{"compound": "hydroxylated m-HfO₂(1̄11) slab with 2.3 singly coordinated and 2.3 bridge-bonded OH groups per nm² of surface", "system": "Cl atom (in Cl2P; bonded to P) of reacted PCl3 (split into Cl2P (on Hf and O) and Cl (on Hf)), coverage 0.76 × 10¹⁴ cm⁻²", "method": "r2SCAN+rVV10", "remark": "other products may be lower", "bond length Cl-P [Å]": 2.11, "height above the adsorbate-free surface's top heavy atom [Å]": 1.7}